Relaxed structures from a DFT study of these cases:
- interstitial O in Al3Ti (I4/mmm)
- interstitial O next to a vacancy of Ti in Al3Ti (I4/mmm)
- interstitial O next to a vacancy of Al in Al3Ti (I4/mmm)

They can include metastable forms and reference structures, such as a clean host or a free molecule. Learned potentials proposed many of the starting structures, and made any amorphous part.

A periodic cell (Al192OTi63), relaxed in r2SCAN:
256
Lattice="0 0 17.1116 0 15.3065 8.5558 -15.3065 0 8.5558" pbc="T T T"
Al -0.001 1.941 2.198
Al -1.957 0 2.34
Al -7.653 0 4.282
Al -3.841 0 4.322
Ti -5.746 1.916 4.285
Ti -1.913 1.92 4.307
Al -3.827 3.828 4.284
Al 0.001 3.838 4.287
Ti -1.916 5.749 4.285
Al 0 7.653 4.278
Al -9.571 0 6.416
Al -5.748 0 6.428
Al -1.915 0 6.438
Al -7.658 1.915 6.42
Al -3.831 1.913 6.429
Al -5.741 3.83 6.419
Al -1.912 3.831 6.424
Al -3.828 5.743 6.42
Al 0 5.745 6.421
Al -1.913 7.661 6.42
Al -0.003 9.578 6.412
Ti -11.488 0 8.555
Ti -7.658 0 8.556
Ti -3.831 0 8.561
Al -9.578 1.912 8.555
Al -5.744 1.916 8.558
Al -1.912 1.913 8.562
Ti -7.658 3.827 8.554
Ti -3.825 3.826 8.56
Ti 0.001 3.83 8.559
Al -9.572 5.736 8.555
Al -5.738 5.743 8.555
Al -1.913 5.744 8.556
Ti -7.65 7.657 8.555
Ti -3.821 7.662 8.556
Ti -0.002 7.659 8.555
Al -5.725 9.583 8.556
Al -1.91 9.588 8.556
Ti 0.001 11.496 8.554
Al -1.742 13.538 8.644
Al -13.352 0 10.728
Al -9.575 0 10.695
Al -5.755 0 10.686
Al -1.911 0 10.696
Al -11.483 1.919 10.688
Al -7.661 1.917 10.692
Al -3.833 1.916 10.693
Al -13.388 3.822 10.687
Al -9.569 3.828 10.691
Al -5.743 3.831 10.692
Al -1.91 3.831 10.697
Al -11.481 5.74 10.691
Al -7.655 5.742 10.69
Al -3.827 5.742 10.694
Al 0.001 5.747 10.691
Al -9.565 7.652 10.691
Al -5.737 7.657 10.691
Al -1.913 7.658 10.693
Al -7.648 9.57 10.691
Al -3.825 9.57 10.693
Al -5.734 11.487 10.691
Al -1.916 11.472 10.711
Al -3.812 13.4 10.686
Al -0.001 13.365 10.754
Al -11.474 0 12.83
Al -7.663 0 12.83
Al -3.872 0 12.787
Ti -13.396 1.912 12.83
Ti -9.566 1.918 12.834
Ti -5.762 1.923 12.821
Ti -1.909 1.916 12.845
Al -11.482 3.827 12.833
Al -7.66 3.834 12.828
Al -3.831 3.827 12.833
Ti -13.391 5.745 12.836
Ti -9.567 5.742 12.833
Ti -5.74 5.74 12.833
Ti -1.916 5.744 12.83
Al -11.475 7.651 12.832
Al -7.651 7.653 12.832
Al -3.829 7.652 12.834
Al 0 7.653 12.834
Ti -13.386 9.554 12.828
Ti -9.563 9.563 12.832
Ti -5.739 9.566 12.833
Ti -1.916 9.557 12.841
Al -11.472 11.472 12.83
Al -7.652 11.476 12.835
Al -3.827 11.478 12.84
Al 0.001 11.468 12.843
Ti -9.559 13.389 12.83
Ti -5.746 13.391 12.84
Al -15.301 0 12.87
Ti -1.913 13.386 12.863
Al -1.975 0 14.735
Al -3.874 1.931 14.936
Al -13.388 0 14.979
Al -9.566 0 14.971
Al -5.746 0 14.956
Al -15.304 1.916 14.984
Al -11.479 1.912 14.971
Al -7.658 1.916 14.968
Al -13.394 3.83 14.974
Al -9.569 3.83 14.971
Al -5.749 3.832 14.971
Al -1.919 3.802 14.985
Al -11.481 5.742 14.972
Al -7.653 5.741 14.975
Al -3.822 5.73 14.974
Al -0.003 5.728 14.968
Al -5.735 7.647 14.976
Al -1.913 7.645 14.976
Al -13.396 7.659 14.974
Al -9.564 7.652 14.974
Al -11.474 9.558 14.973
Al -7.652 9.564 14.975
Al -3.828 9.563 14.976
Al 0 9.561 14.977
Al -13.365 11.459 14.968
Al -9.565 11.477 14.974
Al -5.741 11.477 14.975
Al -1.912 11.476 14.979
Al -11.48 13.386 14.977
Al -7.658 13.391 14.976
Al -3.831 13.393 14.985
O -1.726 0 16.537
Ti -15.304 0 17.119
Ti -11.476 0 17.111
Ti -7.648 0 17.108
Ti -3.871 0 17.108
Al -13.391 1.914 17.112
Al -9.566 1.914 17.11
Al -5.749 1.918 17.113
Ti -11.481 3.827 17.111
Ti -7.654 3.826 17.11
Ti -3.783 3.763 17.111
Ti 0.001 3.811 17.11
Al -13.394 5.744 17.111
Al -9.567 5.741 17.111
Al -5.725 5.723 17.112
Al -1.91 5.718 17.112
Ti -7.65 7.649 17.111
Ti -3.821 7.644 17.111
Ti -0.002 7.647 17.111
Ti -11.482 7.657 17.111
Al -13.397 9.576 17.112
Al -9.572 9.571 17.111
Al -5.738 9.563 17.111
Al -1.913 9.563 17.112
Ti -11.506 11.503 17.111
Ti -7.658 11.479 17.11
Ti -3.825 11.48 17.116
Ti 0.001 11.477 17.115
Al -9.578 13.395 17.11
Al -5.744 13.391 17.113
Al -1.912 13.393 17.118
Al -13.518 13.512 17.099
Al -1.742 1.768 17.2
Al -13.384 0 19.247
Al -9.562 0 19.248
Al -11.474 1.913 19.249
Al -3.812 1.907 19.242
Al -13.392 3.832 19.249
Al -9.564 3.83 19.249
Al -5.734 3.819 19.247
Al -11.477 5.743 19.248
Al -7.648 5.737 19.247
Al -3.825 5.737 19.249
Al -5.737 7.649 19.247
Al -1.913 7.648 19.249
Al -13.392 7.657 19.248
Al -9.565 7.654 19.247
Al -11.481 9.566 19.247
Al -7.655 9.564 19.246
Al -3.827 9.564 19.25
Al 0.001 9.559 19.247
Al -13.388 11.484 19.243
Al -9.569 11.478 19.246
Al -5.743 11.475 19.247
Al -11.483 13.387 19.243
Al -7.661 13.39 19.247
Al -3.833 13.39 19.249
Al -5.742 0 19.261
Al -15.3 1.914 19.251
Al -7.652 1.915 19.25
Al -1.916 3.834 19.266
Al -15.304 9.57 19.254
Al -1.91 11.475 19.253
Al -15.282 0 21.387
Al -11.465 0 21.388
Ti -13.377 1.92 21.385
Ti -9.559 1.918 21.386
Al -15.297 3.843 21.374
Al -11.472 3.834 21.386
Al -7.652 3.831 21.391
Ti -9.563 5.744 21.388
Ti -5.739 5.74 21.389
Ti -13.386 5.753 21.383
Al -11.475 7.656 21.388
Al -7.651 7.654 21.388
Al -3.829 7.654 21.39
Ti -13.391 9.561 21.392
Ti -9.567 9.565 21.388
Ti -5.74 9.566 21.389
Ti -1.916 9.563 21.386
Al -11.482 11.48 21.388
Al -7.66 11.472 21.384
Al -3.831 11.48 21.389
Ti -13.396 13.395 21.385
Ti -9.566 13.388 21.39
Ti -5.762 13.383 21.377
Ti -1.909 13.39 21.4
Al -15.258 2.009 23.447
Al -13.348 0 23.485
Al -11.48 1.921 23.532
Al -13.365 3.848 23.524
Al -9.565 3.829 23.53
Al -11.474 5.749 23.529
Al -7.652 5.742 23.531
Al -13.396 7.648 23.53
Al -9.564 7.655 23.53
Al -5.735 7.66 23.532
Al -11.481 9.564 23.528
Al -7.653 9.565 23.53
Al -3.822 9.576 23.53
Al -13.394 11.477 23.53
Al -9.569 11.477 23.527
Al -5.749 11.474 23.527
Al -1.919 11.505 23.541
Al -15.304 13.39 23.54
Al -11.479 13.394 23.527
Al -7.658 13.39 23.524
Al -3.874 13.375 23.492
Al -13.518 1.795 25.655
Ti -11.506 3.803 25.666
Al -13.397 5.73 25.668
Ti -11.482 7.65 25.667
Al -13.394 9.563 25.666
Al -9.567 9.566 25.667
Ti -11.481 11.479 25.667
Ti -7.654 11.48 25.666
Ti -3.783 11.543 25.667
Al -13.391 13.393 25.668
Al -9.566 13.392 25.666
Al -5.749 13.389 25.669
Al -15.304 5.736 27.809
Al -13.392 7.649 27.804
Al -11.477 9.563 27.804
Al -13.392 11.474 27.805
Al -9.564 11.477 27.804
Al -15.3 13.393 27.807
Al -11.474 13.393 27.805
Al -7.652 13.391 27.806
Al -15.297 11.463 29.93
Ti -13.377 13.386 29.941
Al -15.258 13.297 32.003

A periodic cell (Al192OTi63), relaxed in r2SCAN:
256
Lattice="0 0 17.1116 0 15.3065 8.5558 -15.3065 0 8.5558" pbc="T T T"
Al -0.012 1.968 2.165
Al -0.001 -0.001 4.242
Al -7.653 0 4.279
Al -3.83 0.001 4.269
Ti -1.909 1.913 4.263
Al -3.827 3.828 4.279
Ti -1.918 5.749 4.284
Al 0 7.655 4.28
Al -5.741 0 6.416
Al -1.912 0 6.409
Al -7.654 1.915 6.417
Al -3.827 1.91 6.413
Al -0.001 1.912 6.408
Al -5.74 3.827 6.418
Al -1.911 3.828 6.415
Al -3.828 5.74 6.419
Al 0 5.743 6.418
Al -1.913 7.656 6.42
Ti -0.001 -0.001 8.549
Ti -7.655 -0.001 8.558
Ti -3.828 0 8.556
Al -13.62 1.687 8.586
Al -9.564 1.919 8.557
Al -5.74 1.913 8.556
Al -1.913 1.911 8.551
Ti -11.531 3.776 8.558
Ti -7.654 3.825 8.556
Ti -3.823 3.824 8.558
Ti -0.001 3.827 8.553
Al -9.582 5.724 8.557
Al -5.74 5.738 8.557
Al -1.913 5.741 8.554
Ti -7.657 7.649 8.557
Ti -3.825 7.654 8.557
Ti 0 7.654 8.555
Al -5.737 9.57 8.557
Al -1.911 9.574 8.557
Ti -3.808 11.498 8.555
Al -9.56 0 10.705
Al -5.745 0 10.695
Al -1.912 0.001 10.695
Al -11.478 1.916 10.69
Al -7.652 1.918 10.696
Al -3.827 1.909 10.698
Al 0 1.916 10.683
Al -13.39 3.829 10.69
Al -9.568 3.824 10.693
Al -5.739 3.828 10.696
Al -1.914 3.827 10.695
Al -11.482 5.738 10.693
Al -7.657 5.737 10.692
Al -3.826 5.741 10.696
Al 0 5.745 10.689
Al -9.569 7.65 10.692
Al -5.74 7.653 10.692
Al -1.912 7.656 10.693
Al -7.653 9.566 10.692
Al -3.826 9.566 10.692
Al 0.001 9.572 10.695
Al -5.74 11.481 10.692
Al -1.918 11.483 10.684
Al -3.823 13.388 10.684
Al -0.002 13.357 10.709
Al -1.95 15.305 10.709
Al -11.468 0.002 12.83
Al -7.652 0 12.835
Ti -13.396 1.91 12.822
Ti -9.557 1.918 12.84
Ti -5.747 1.919 12.832
Al -15.305 3.839 12.83
Al -11.482 3.825 12.831
Al -7.653 3.832 12.834
Al -3.825 3.826 12.839
Ti -13.389 5.749 12.84
Ti -9.566 5.74 12.833
Ti -5.74 5.742 12.832
Ti -1.918 5.746 12.833
Al -11.474 7.654 12.834
Al -7.653 7.654 12.831
Al -3.829 7.656 12.832
Al 0 7.654 12.835
Ti -13.387 9.559 12.832
Ti -9.565 9.566 12.832
Ti -5.739 9.567 12.832
Ti -1.914 9.564 12.834
Al -11.48 11.481 12.839
Al -7.651 11.477 12.832
Al -3.825 11.482 12.831
Al 0.001 11.477 12.825
Ti -9.56 13.389 12.833
Ti -5.743 13.393 12.834
Ti -1.912 13.395 12.824
Ti -1.905 1.904 12.854
Al -0.024 1.99 14.912
Al -13.394 -0.001 14.964
Al -9.563 0 14.974
Al -5.731 0.002 14.971
Al -11.478 1.911 14.968
Al -7.651 1.914 14.974
Al -3.839 1.937 14.986
Al -13.395 3.829 14.968
Al -9.566 3.828 14.972
Al -5.749 3.834 14.974
Al -1.93 3.837 15.002
Al -11.478 5.74 14.972
Al -7.655 5.743 14.973
Al -3.833 5.75 14.973
Al -0.003 5.744 14.97
Al -13.393 7.656 14.974
Al -9.564 7.652 14.973
Al -5.741 7.656 14.971
Al -1.916 7.656 14.972
Al -15.305 9.575 14.971
Al -11.472 9.558 14.974
Al -7.651 9.566 14.971
Al -3.826 9.569 14.97
Al 0 9.566 14.971
Al -13.37 11.468 14.986
Al -9.557 11.473 14.973
Al -5.737 11.48 14.97
Al -1.909 11.48 14.969
Al -11.47 13.376 15.002
Al -7.65 13.391 14.972
Al -3.826 13.397 14.969
Al 0 13.394 14.964
Al -9.563 15.304 14.97
Ti -11.479 -0.001 17.109
Ti -7.652 0 17.111
Ti -3.821 0.005 17.106
Al -13.394 1.913 17.102
Al -9.566 1.913 17.11
Al -5.736 1.915 17.114
Al -1.85 1.875 17.141
Ti -11.48 3.826 17.107
Ti -7.652 3.827 17.112
Ti -3.829 3.831 17.117
Ti -0.016 3.898 17.136
Al -13.393 5.74 17.11
Al -9.566 5.74 17.111
Al -5.743 5.743 17.114
Al -1.931 5.757 17.117
Ti -11.479 7.654 17.112
Ti -7.652 7.655 17.111
Ti -3.832 7.66 17.113
Ti -0.001 7.651 17.113
Al -13.391 9.57 17.114
Al -9.563 9.564 17.114
Al -5.738 9.569 17.112
Al -1.913 9.568 17.111
Ti -15.301 11.486 17.106
Ti -11.475 11.477 17.117
Ti -7.647 11.474 17.113
Ti -3.823 11.483 17.114
Ti 0 11.478 17.111
Al -9.55 13.376 17.117
Al -5.739 13.393 17.111
Al -1.912 13.395 17.108
Al -13.432 13.456 17.141
Ti -11.409 15.29 17.136
Al -13.39 0 19.239
Al -9.562 0 19.245
Al -11.478 1.916 19.244
Al -7.652 1.913 19.249
Al -3.831 1.926 19.244
Al -13.39 3.829 19.244
Al -9.566 3.828 19.249
Al -11.478 5.741 19.249
Al -13.393 7.655 19.249
Al -13.381 11.476 19.244
Al -5.735 0.001 19.25
Al -5.745 3.831 19.252
Al -1.93 3.853 19.253
Al -7.655 5.741 19.251
Al 0 5.747 19.261
Al -3.837 5.751 19.255
Al -9.565 7.652 19.251
Al -5.743 7.655 19.253
Al -1.918 7.657 19.256
Al -11.476 9.562 19.252
Al -7.651 9.563 19.253
Al -3.829 9.567 19.253
Al 0 9.562 19.25
Al -9.555 11.469 19.255
Al -5.74 11.478 19.253
Al -1.91 11.479 19.254
Al -11.454 13.376 19.253
Al -7.649 13.388 19.256
Al -3.827 13.396 19.254
Al 0.001 13.394 19.25
Al -13.339 15.294 19.277
Al -15.3 0.006 21.354
Al -11.466 0.003 21.359
Ti -13.378 1.929 21.355
Ti -9.563 1.915 21.386
Ti -5.745 1.916 21.392
Al -15.304 3.841 21.359
Al -11.475 3.831 21.395
Al -7.655 3.828 21.389
Ti -13.391 5.744 21.386
Ti -9.568 5.739 21.394
Ti -5.744 5.741 21.393
Al -11.478 7.652 21.389
Al -7.656 7.651 21.394
Al -3.833 7.653 21.394
Ti -13.39 9.562 21.392
Ti -9.566 9.563 21.393
Ti -5.743 9.564 21.392
Ti -1.92 9.557 21.387
Al -11.479 11.48 21.391
Al -7.654 11.473 21.394
Al -3.829 11.478 21.389
Al -0.002 11.462 21.382
Ti -13.394 13.397 21.375
Ti -9.557 13.389 21.396
Ti -5.749 13.386 21.387
Ti -1.907 13.399 21.409
Al -3.844 15.305 21.382
Al -11.489 1.903 23.537
Al -13.404 3.817 23.537
Al -9.574 3.819 23.533
Al -11.487 5.733 23.533
Al -7.659 5.735 23.533
Al -9.572 7.648 23.533
Al -5.744 7.649 23.533
Al -13.392 7.653 23.529
Al -11.48 9.566 23.53
Al -7.657 9.562 23.533
Al -3.832 9.559 23.531
Al -13.396 11.479 23.525
Al -9.566 11.479 23.531
Al -5.748 11.474 23.531
Al -1.937 11.462 23.533
Al -0.011 13.287 23.487
Al -11.479 13.395 23.526
Al -7.65 13.393 23.532
Al -3.845 13.369 23.533
Al -2.02 15.296 23.487
O -14.63 0.677 24.512
Al -1.801 13.505 25.648
Al -13.388 5.742 25.669
Ti -11.481 7.652 25.668
Al -13.393 9.567 25.668
Al -9.568 9.567 25.669
Ti -11.483 11.483 25.669
Ti -7.652 11.481 25.668
Al -13.395 13.394 25.663
Al -9.566 13.393 25.666
Al -5.733 13.395 25.669
Al -13.389 7.654 27.808
Al -11.478 9.568 27.808
Al -13.397 11.48 27.81
Al -9.565 11.48 27.808
Al -11.479 13.392 27.807
Al -7.65 13.394 27.805
Ti -13.403 13.401 29.966
Al -13.317 15.282 32.024

A periodic cell (Al191OTi64), relaxed in r2SCAN:
256
Lattice="0 0 17.1116 0 15.3065 8.5558 -15.3065 0 8.5558" pbc="T T T"
Al 0 1.941 2.169
Al -1.913 0.065 2.287
Al -7.653 0.001 4.279
Al -3.831 0.011 4.314
Ti -5.742 1.919 4.282
Ti -1.913 1.939 4.308
Al -3.836 3.841 4.298
Ti -1.913 5.747 4.283
Al -9.571 -0.001 6.418
Al -5.743 0.002 6.422
Al -1.913 0.004 6.429
Al -7.656 1.913 6.419
Al -3.83 1.919 6.428
Al -5.744 3.83 6.423
Al -1.913 3.833 6.426
Al -3.828 5.746 6.422
Al -1.913 7.656 6.416
Al -1.913 9.599 8.547
Ti -7.655 -0.001 8.556
Al -13.427 1.889 8.56
Al -9.575 1.907 8.556
Al -5.741 1.914 8.559
Al -1.913 1.914 8.562
Ti -11.491 3.816 8.556
Ti -7.656 3.824 8.557
Ti -3.826 3.829 8.562
Ti -0.001 3.829 8.562
Al -9.571 5.734 8.556
Al -5.74 5.741 8.559
Al -1.913 5.746 8.559
Ti -7.658 7.648 8.556
Ti -3.822 7.667 8.555
Ti -0.004 7.667 8.555
Al -5.75 9.558 8.556
Al -13.403 -0.001 10.707
Al -9.571 -0.001 10.693
Al -5.745 0 10.69
Al -11.489 1.909 10.69
Al -7.655 1.912 10.695
Al -3.826 1.912 10.698
Al -0.001 1.912 10.698
Al -13.388 3.833 10.699
Al -9.567 3.821 10.694
Al -5.738 3.825 10.697
Al -1.913 3.83 10.698
Al -11.474 5.741 10.694
Al -7.653 5.735 10.695
Al -3.826 5.742 10.697
Al -0.001 5.742 10.697
Al -9.561 7.652 10.692
Al -5.741 7.652 10.695
Al -1.913 7.658 10.695
Al -7.65 9.568 10.693
Al -3.829 9.566 10.691
Al -5.737 11.483 10.691
Al -1.913 11.483 10.672
Al -3.819 13.396 10.718
Al -0.008 13.396 10.718
Al -11.48 0.001 12.835
Al -7.654 0.002 12.832
Ti -13.391 1.919 12.838
Ti -9.565 1.911 12.835
Ti -5.732 1.909 12.839
Ti -1.913 1.906 12.846
Al -11.477 3.826 12.836
Al -7.649 3.821 12.835
Al -3.821 3.825 12.836
Al -0.005 3.825 12.836
Ti -13.385 5.745 12.837
Ti -9.562 5.735 12.834
Ti -5.737 5.737 12.835
Ti -1.913 5.745 12.836
Al -11.468 7.648 12.832
Al -7.651 7.649 12.835
Al -15.302 7.654 12.835
Al -3.827 7.656 12.831
Al 0 7.656 12.831
Ti -13.377 9.554 12.826
Ti -9.559 9.566 12.831
Ti -5.743 9.566 12.833
Ti -1.913 9.571 12.827
Al -11.469 11.472 12.829
Al -7.65 11.484 12.829
Al -3.826 11.481 12.824
Al 0 11.481 12.824
Ti -5.737 13.398 12.832
Ti -1.913 13.398 12.83
Al -15.302 0.011 12.87
Al -15.297 3.841 12.854
Al -13.39 0.002 14.978
Al -9.562 -0.001 14.974
Al -15.303 1.919 14.984
Al -11.477 1.913 14.975
Al -7.639 1.903 14.978
Al -3.791 1.91 14.99
Al -0.036 1.91 14.99
Al -13.389 3.83 14.979
Al -9.56 3.821 14.975
Al -5.732 3.818 14.977
Al -1.913 3.853 14.977
Al -15.305 5.746 14.978
Al -11.474 5.737 14.975
Al -7.649 5.734 14.974
Al -3.831 5.751 14.972
Al -9.559 7.648 14.973
Al -13.388 7.652 14.973
Al -5.744 7.657 14.97
Al -1.913 7.659 14.969
Al -15.301 9.562 14.965
Al -11.466 9.555 14.97
Al -7.658 9.571 14.971
Al -3.83 9.569 14.969
Al -13.362 11.447 14.962
Al -9.57 11.485 14.971
Al -5.741 11.481 14.968
Al -1.913 11.479 14.966
Al -11.494 13.399 14.974
Al -7.655 13.394 14.97
Al -3.828 13.393 14.973
Al 0.001 13.393 14.973
Ti -11.478 -0.001 17.111
Al -13.392 1.914 17.115
Al -9.558 1.907 17.112
Al -5.706 1.889 17.115
Ti -11.477 3.824 17.113
Ti -7.642 3.816 17.112
Ti -3.845 3.855 17.121
Al -13.393 5.741 17.114
Al -9.562 5.734 17.112
Al -5.748 5.748 17.111
Al -1.913 5.755 17.118
Ti -11.475 7.648 17.112
Ti -7.659 7.656 17.111
Ti -3.831 7.657 17.11
Al -13.383 9.558 17.112
Al -9.574 9.571 17.11
Al -5.745 9.569 17.107
Al -1.913 9.565 17.104
Ti -15.299 11.469 17.103
Ti -11.503 11.495 17.109
Ti -7.661 11.482 17.109
Ti -3.827 11.478 17.106
Ti 0 11.478 17.106
Al -13.467 13.416 17.103
Al -9.576 13.396 17.109
Al -5.743 13.391 17.107
Al -1.913 13.391 17.108
Ti -11.496 15.298 17.111
Ti -3.828 15.305 17.115
Ti 0.001 15.305 17.115
Al -1.913 2.07 17.216
Al -13.389 0 19.245
Al -9.562 -0.001 19.249
Al -7.644 1.909 19.246
Al -9.566 3.821 19.25
Al -7.659 5.741 19.25
Al -9.572 7.652 19.248
Al -5.75 7.657 19.249
Al -15.304 9.566 19.246
Al -11.483 9.568 19.249
Al -7.665 9.567 19.247
Al -3.831 9.56 19.242
Al -13.396 11.483 19.247
Al -9.575 11.483 19.247
Al -5.748 11.472 19.241
Al -1.913 11.472 19.241
Al -11.491 13.398 19.246
Al -7.658 13.391 19.247
Al -3.833 13.386 19.242
Al -1.913 15.299 19.247
Al -5.73 -0.001 19.263
Al -11.478 1.912 19.25
Al -3.827 1.941 19.281
Al -13.395 3.825 19.253
Al -5.745 3.833 19.255
Al -1.913 3.866 19.282
Al -11.48 5.735 19.251
Al -3.837 5.753 19.256
Al -13.393 7.652 19.251
Al -1.913 7.657 19.252
Al -11.479 0.002 21.388
Ti -13.401 1.909 21.395
Ti -9.568 1.911 21.39
Al -11.485 3.821 21.39
Al -7.656 3.826 21.392
Ti -13.396 5.737 21.391
Ti -9.571 5.735 21.39
Ti -5.748 5.745 21.392
Al -11.482 7.649 21.39
Al -7.665 7.648 21.387
Al -3.831 7.654 21.391
Ti -13.39 9.566 21.389
Ti -9.574 9.566 21.387
Ti -5.756 9.554 21.382
Ti -1.913 9.564 21.385
Al -11.483 11.484 21.385
Al -7.664 11.472 21.385
Al -3.843 11.456 21.354
Ti -13.397 13.398 21.388
Ti -9.566 13.395 21.388
Ti -5.76 13.381 21.371
Ti -1.913 13.365 21.382
Al -3.844 15.288 21.367
Al -3.892 13.298 23.431
Al -1.913 15.222 23.363
Al -11.494 1.903 23.534
Al -13.401 3.818 23.533
Al -9.573 3.821 23.531
Al -11.484 5.734 23.529
Al -7.659 5.737 23.531
Al -15.302 5.751 23.528
Al -9.574 7.648 23.529
Al -13.389 7.657 23.526
Al -5.745 7.652 23.529
Al -15.303 9.569 23.525
Al -11.476 9.571 23.527
Al -7.667 9.555 23.526
Al -3.832 9.562 23.521
Al -5.771 11.447 23.518
Al -13.392 11.481 23.524
Al -9.563 11.485 23.526
Al -1.913 11.477 23.52
Al -11.478 13.394 23.526
Al -7.639 13.399 23.53
Al -5.707 15.305 23.526
O -1.913 14.482 25.07
Ti -15.288 3.855 25.676
Al -13.385 5.748 25.667
Ti -15.302 7.657 25.666
Ti -11.474 7.656 25.666
Al -13.388 9.569 25.662
Al -9.559 9.571 25.666
Ti -11.472 11.482 25.664
Ti -7.63 11.495 25.665
Ti -3.834 11.469 25.659
Al -13.39 13.391 25.663
Al -9.557 13.396 25.665
Al -5.666 13.416 25.659
Ti -7.637 15.298 25.666
Ti -3.596 15.266 25.661
Ti -0.231 15.266 25.661
Al -15.296 5.753 27.812
Al -13.383 7.657 27.805
Al -15.302 9.56 27.798
Al -11.468 9.567 27.802
Al -13.385 11.472 27.797
Al -9.558 11.483 27.802
Al -15.3 13.386 27.798
Al -11.475 13.391 27.803
Al -7.643 13.398 27.802
Al -15.29 11.456 29.91
Ti -13.373 13.381 29.927
Ti -9.567 13.395 29.944
Al -15.289 15.288 29.923
Al -15.241 13.298 31.987
Al -13.426 15.305 32.082
